DFT results

Within PET-MAD-S 1.6+D3(BJ) (machine-learned potential), Sb₂SeTe₂ [Cm, monoclinic] is found to have a G_Hill of 17.58 GPa, a Young's modulus E in the Hill approximation of 43.91 GPa, a Poisson's ratio (Voigt–Reuss–Hill average) of 0.248, a longitudinal wave speed cL in a polycrystal of 2.918 km s⁻¹, a transverse wave speed cT in a polycrystalline solid of 1.688 km s⁻¹ and an elastic-constant Debye temperature TD of 177.4 K.